Within HSE06 ΔSCF on r²SCAN+rVV10 geometries, an N atom (bonded to 2 C and Hf, and to Hf of the surface) of intact adsorbed HfCp(NMe2)3 on amorphous HfO2 bearing 6.7 OH groups per square nanometer (surface coverage 0.84 nm⁻²) (remark: not checked against measurements; one small patch, and a learned potential made the glass; at best metastable, as a reacted form is lower; a bond of the surface opens) is found to have a core-level N 1s binding-energy shift relative to N bonded to 2 C and Hf in gaseous HfCp(NMe2)3, a mean over 3 such atoms of -0.01 eV.
Within r²SCAN ΔSCF on r²SCAN+rVV10 geometries, an N atom (bonded to C and W, and to Si of the surface) of intact adsorbed W(NtBu)2(NMe2)2 on beta-Si3N4 (0001) (clean surface) (surface coverage 0.67 nm⁻²) (remark: not checked against measurements; the surface is metastable, as it has a lower form; partly dissociated, with a bond stretched by over 18%; less sure, as electrons probably drifted into a level that the hole pulls down) is found to have a core-level N 1s binding-energy shift (relative to N bonded to C and W in gaseous W(NtBu)2(NMe2)2) of 0.71 eV and a final-state (screening) part of the N 1s shift (relative to N bonded to C and W in gaseous W(NtBu)2(NMe2)2) of -1.03 eV.
Mg_Al-Si_Al in w-AlN (charge 0, atom: N with 1 Si at 1.73 Å, 2 Al at 1.89 to 1.91 Å and 1 Mg at 2.07 Å, 1.7 Å from the defect) was studied in r²SCAN ΔSCF (remark: such values missed their lab check), where its binding-energy shift of the N 1s photoemission peak from its position in the defect-free material equals 0.17 eV, its initial-state contribution to the N 1s core-level shift relative to the perfect crystal equals 0.14 eV and its screening contribution to the N 1s binding-energy shift with respect to the pristine crystal equals 0.03 eV.
An N atom (bonded to 2 C and Zr, and to Zr of the surface; one of 2 alike) of intact adsorbed Zr(NMe2)4 on hydroxylated (-111) face of monoclinic-phase ZrO2 bearing 4.5 bridging OH groups per square nanometer (surface coverage 0.75 nm⁻²) was studied in HSE06 ΔSCF on r²SCAN+rVV10 geometries (remark: not checked against measurements; a bond of the surface opens), where its N 1s BE shift vs. N bonded to 2 C and Zr in TDMAZ vapor equals -0.40 eV.
An N atom (in C6H18N3Zr; bonded to 2 C and Zr; one of 3 alike) of the adsorbed product of the step N-H* + Zr(NMe2)4 → N-Zr(NMe2)3* + HNMe2 on α-cristobalite-type SiO2(101) with a surface NH2 concentration of 4.9 × 10¹⁸ m⁻² (surface coverage 0.61 nm⁻²) was studied in HSE06 ΔSCF on r²SCAN+rVV10 geometries (remark: not checked against measurements; one of several forms of this termination; the surface is metastable, as it has a lower form; the product may have lower forms), where its N 1s BE shift vs. N bonded to 2 C and Zr in TDMAZ vapor equals -0.98 eV.
An N atom (in C4H13N2OTi; bonded to 2 C and Ti, and to Ga of the surface) of the adsorbed product of the step O-Ti(NMe2)3* + H2O → O-Ti(NMe2)2(OH)* + HNMe2 (earlier: Ti(NMe2)4 binds at O-H and loses NMe2 as HNMe2) on amorphous InGaZnO4 bearing 6.9 OH groups per square nanometer (surface coverage 0.86 nm⁻²) was studied in r²SCAN ΔSCF on r²SCAN+rVV10 geometries (remark: not checked against measurements; one small patch, and a learned potential made the glass; the surface is metastable, as it has a lower form; the product may have lower forms), where its N 1s core-electron binding energy shift ΔCEBE relative to N with 2 C and Ti as bonded neighbours in Ti(NMe2)4 vapour equals 0.41 eV, its initial-state part of the N 1s shift (relative to N bonded to 2 C and Ti in gaseous Ti(NMe2)4) equals 1.19 eV and its final-state (screening) part of the N 1s shift (relative to N bonded to 2 C and Ti in gaseous Ti(NMe2)4) equals -0.78 eV.
Within HSE06 ΔSCF on r²SCAN+rVV10 geometries, an N atom (in C11H25HfN3; bonded to H, 2 C and Hf; donating an H bond to O) of reacted HfCp(NMe2)3 (turned into C11H25HfN3 (with H2 from the slab, on O)) on hydroxylated β-Ga2O3(010) surface with 5.8 terminal and 5.8 bridging OH groups per nm² (surface coverage 0.73 nm⁻²) (remark: not checked against measurements; other products may be lower) is found to have a core-level N 1s binding-energy shift relative to N bonded to 2 C and Hf in gaseous HfCp(NMe2)3, a mean over 3 such atoms of 2.17 eV.
An N atom (bonded to 1 Si at 1.83 Å and 3 Ga at 1.93 to 1.96 Å; 3.1 Å from the defect's centre; 0.7 Å into the GaN from the interface at the N face (000-1) of GaN) at an N dangling bond (backed by three Ga) with O in place of the N (charge 0; 1.1 Å into the GaN from the interface at the N face (000-1) of GaN) in a stack of SiO2 on the polar faces of GaN was studied in PBEsol ΔSCF on HSE06 geometries (remark: atoms' shifts narrowly missed their lab check; one small model of the interface), where its XPS binding-energy shift of N 1s from the same atom's defect-free value equals 0.09 eV, its initial-state term of ΔEB(N 1s) relative to the same atom in the defect-free model equals 0.10 eV and its final-state relaxation contribution to the N 1s BE shift vs. the same atom with no defect equals -0.01 eV.
Within r²SCAN ΔSCF on HSE06 geometries, an N atom (bonded to 4 Ga at 1.94 to 1.98 Å; 5.1 Å from the defect's centre; 1.6 Å into the GaN from the interface at the Ga face (0001) of GaN) at an N vacancy (charge +1; 3.5 Å into the Al0.25Ga0.75N from the interface at the Ga face (0001) of GaN) in a stack of epitaxial Al0.25Ga0.75N constrained to the in-plane lattice of its GaN(0001) substrate (remark: atoms' shifts narrowly missed their lab check; one small model of the interface; the alloy is an ordered stand-in) is found to have a XPS binding-energy shift of N 1s from the same atom's defect-free value of 0.34 eV.
An N atom (in C6H18N3Zr; bonded to 2 C and Zr, and to Al of the surface; one of 2 alike) of reacted ZrCp(NMe2)3 (split into C6H18N3Zr (on Al and O) and C5H5 (on Al)) on bare, unpassivated (0001) surface of the α polymorph of Al2O3 (surface coverage 0.73 nm⁻²) was studied in HSE06 ΔSCF on r²SCAN+rVV10 geometries (remark: not checked against measurements; other products may be lower), where its core-electron binding-energy shift, N 1s, relative to N bonded to 2 C and Zr in ZrCp(NMe2)3 gas, averaged over 3 such sites equals 1.03 eV.
Within r²SCAN ΔSCF on r²SCAN+rVV10 geometries, an N atom (in FN; bonded to F, and to 4 Cu of the surface) of reacted NF3 (split into FN (on Cu) and 2 × F (on Cu)) on pristine Cu(100) (surface coverage 0.99 nm⁻²) (remark: not checked against measurements; other products may be lower) is found to have a N 1s BE shift from N with 3 bonded F neighbors in NF3 vapor (WF of the adsorbate-free surface added) of -11.35 eV, an initial-state N 1s binding energy shift (vs. N bound to 3 F in gaseous NF3, work function of the adsorbate-free surface added) of -5.72 eV and a final-state (FS) term of the N 1s CLS (ref. N bound to 3 F in NF3 gas, adsorbate-free surface WF added) of -5.63 eV.
Within PBEsol ΔSCF on r²SCAN geometries, Sc_Ga-H_i in wurtzite GaN in #186 (charge -1, atom: N with 3 Ga at 1.90 to 1.95 Å and 1 Sc at 2.08 Å, 2.1 Å from the defect) (remark: such values missed their lab check) is found to have a binding-energy shift of the N 1s photoemission peak from its position in the defect-free material of -1.06 eV.
Within HSE06 ΔSCF on r²SCAN+rVV10 geometries, an N atom (in C6H18N3Zr; bonded to 2 C and Zr; one of 3 alike) of the adsorbed product of the step Ge-H* + Zr(NMe2)4 → Ge-Zr(NMe2)3* + HNMe2 on hydrogen-passivated Ge(100)-2×1 surface with a single H on every dimer atom (surface coverage 0.78 nm⁻²) (remark: not checked against measurements; the product may have lower forms) is found to have a N 1s BE shift vs. N bonded to 2 C and Zr in TDMAZ vapor of 0.05 eV.
An N atom (bonded to 3 Si at 1.66 to 1.83 Å; 3.4 Å from the defect's centre; 2.5 Å into the amorphous Si3N4 from the interface) at an N vacancy (charge +1; 3.2 Å into the amorphous Si3N4 from the interface) in a stack of Si3N4-covered Si(001) was studied in r²SCAN ΔSCF on HSE06 geometries (remark: atoms' shifts narrowly missed their lab check; one small model of the interface), where its XPS binding-energy shift of N 1s from the same atom's defect-free value equals 0.98 eV.
Within PBEsol ΔSCF on r²SCAN+rVV10 geometries, an N atom (bonded to 2 C and Si, and to In of the surface) of intact adsorbed SiMe3(NMe2) on clean InP(110) (surface coverage 0.68 nm⁻²) (remark: not checked against measurements) is found to have a N 1s core-level shift relative to N bonded to 2 C and one Si in gas-phase SiMe3(NMe2) of 0.38 eV.
An N atom (bonded to 2 C and Ti; one of 2 alike) of intact adsorbed Ti(NMe2)4 on Mo(110), with half a layer of O in threefold hollows (2×1) (coverage 0.89 per nm²) was studied in PBEsol ΔSCF on r²SCAN+rVV10 geometries (remark: not checked against measurements; at best metastable, as a reacted form is lower), where its N 1s BE shift vs. N bonded to 2 C and Ti in Ti(NMe2)4(g) (adsorbate-free surface WF added) equals 0.14 eV.